Calculated properties

formula & space group & functional & G [GPa] & Young modulus [GPa] & Poisson's ratio (μ) & crystal density [g/cm³] & bulk modulus B [GPa] & universal anisotropic index \\
\hline
hexagonal Ca$_{3}$PtSn$_{5}$ & P$\bar{6}$2m & r2SCAN & 11.2 & 31.4 & 0.40 & 6.42 & 54.5 & 15 \\